Calculated properties

At the r²SCAN level, Zr3Hg (Pm-3n, No. 223) shows a density of 9.04 g/cm³, an energy above competing phases of -70 meV/atom, a cohesive energy of 4.60 eV/atom and a states at Fermi level of 0.73 per eV per atom.